Computed values

| crystal | system | functional | remark | result |
|---|---|---|---|---|
| atomic F adsorbed on Si-terminated MnP-type RhSi(011) (axes b < a < c) precovered with 10.1 F per nm² | 1.58 nm² cell | rev-vdW-DF2 | this method missed its lab check on clean surfaces; the surface itself rearranges; the layer has a lower arrangement that the search missed; may include a further rebuilding of the surface | adsorption energy (negative if bound) -4.93 eV |
| H2 adsorbed on Al/Ir-terminated IrAl(110) precovered with 3.9 Al per nm² | 1.02 nm² cell | r2SCAN+rVV10//rev-vdW-DF2 | the same calculation in rev-vdW-DF2 missed its lab check on clean surfaces | adsorption energy (negative if bound) -0.06 eV |
| HCOOH adsorbed on ethylbenzene-precovered Ru(101̄5) (1.8 PhEt/nm²) | 1.69 nm² cell, PhEt: ethylbenzene | r2SCAN+rVV10//rev-vdW-DF2 | the same calculation in rev-vdW-DF2 missed its lab check on clean surfaces; an adsorbed state may be short-lived | adsorption energy (negative if bound) -1.48 eV |
| Si-terminated Mo₃Si(110) with 14.8 Si per nm² preadsorbed plus adsorbed atomic F | cell cross-section 1.35 nm^2 | optB88-vdW//rev-vdW-DF2 | the same calculation in rev-vdW-DF2 missed its lab check on clean surfaces; the surface itself rearranges; the layer rearranges into a higher form than its reference, and a lower one may exist; an adsorbed state may be short-lived; the layer has a lower arrangement that the search missed | adsorption energy (negative if bound) -5.49 eV; change in adsorption energy from the clean surface (positive if weaker) -0.41 eV |